{"compound": "cubic TbPtAs", "space_group": "F-43m", "method": "PBEsol", "calculated energy band gap [eV]": 0.00}
{"compound": "hexagonal Mn6BSi2", "space_group": "P-62m", "system": "moments aligned ferromagnetically", "method": "r2SCAN", "volume per atom [A^3/atom]": 12.0}
{"compound": "W2CrSe4Te2", "space_group": "P3m1", "system": "+0.75% biaxial strain in the (0001) plane", "method": "GW (G₀W₀@PBE)", "calculated direct gap E_g,dir [eV]": 0.702}
{"compound": "FeZn12", "space_group": "Im-3", "method": "PET-OMat-S (machine-learned potential)", "frequency of the lowest Γ-point optical mode (negative values denote imaginary frequencies) [1/cm]": 64.43}
{"compound": "tetragonal RuCo6Ni", "space_group": "P4/mmm", "method": "PBEsol", "heat of formation [eV per atom]": 0.09}
{"compound": "orthorhombic Zn3SSeTe", "space_group": "Imm2", "method": "Stillinger-Weber (force field)", "G_Hill [GPa]": 34.41, "VRH Young's modulus [GPa]": 91.12, "ν_H": 0.324, "polycrystalline P-wave velocity [km s⁻¹]": 5.118, "aggregate shear-wave velocity V_S [km s⁻¹]": 2.611, "θ_D from elastic constants [K]": 302.6}
{"compound": "triclinic WMoRu5Ir", "space_group": "P1", "method": "PBEsol", "DOS near E_F (about ±0.4 eV) [states/eV per atom]": 0.843, "total energy with respect to the Amm2-ordered phase [meV atom⁻¹]": 0.565}
{"compound": "trigonal Ir2Co3Ag", "space_group": "P3m1", "method": "WC", "magnetic moment per atom [μ_B/atom]": 0.92}